First-principles data

r2SCAN+rVV10 run on Ta3Mo8(100) slab (space group C2/m, #12), 11.3 Å film finished: γ_surf = 4.02 J m-2
BEEF-vdW run on Ti4TaRu3Al2(110) slab (space group P4mm, #99), 4.3 Å film (remark: doubtful: it includes the strain energy of another functional's geometry) finished: γ_surf = 2.03 J m-2
r2SCAN+SOC run on TaVB3(001) slab (space group Cmcm, #63), 9.1 Å film (remark: doubtful: it includes the strain energy of another functional's geometry) finished: γ_surf = 3.24 J m-2
PBEsol run on SrMgGa4 (space group P-6m2), (11-20) surface, 4.4 Å film finished: γ_surf = 0.81 J m-2
r2SCAN run on Ga6PAs5 (space group Cm), (010) surface, 6.0 Å film finished: γ_surf = 0.77 J m-2
HSE06 run on Pb3SnS3Se(11-20) slab (space group R3m, #160), 8.4 Å film finished: γ_surf = 0.16 J m-2
MACE-MPA-0 (machine-learned potential) run on Ba2Cu3O5(100) slab (space group Cmmm, #65), 7.9 Å film finished: γ_surf = 0.55 J m-2
BEEF-vdW run on CoCuInBi(110) slab (space group Pmc21, #26), 16.1 Å film (remark: doubtful: it includes the strain energy of another functional's geometry) finished: γ_surf = 0.58 J m-2